Calculated properties

Within PBEsol, rhombohedral trinickel diselenide(0001) (9.5 Å thick) is found to have a density of states within about 0.2 eV of the Fermi level of 0.891 states/eV per atom.
PdNb2TeSe5 (Cm) was studied in rVV10, where its formation energy equals -0.60 eV/atom.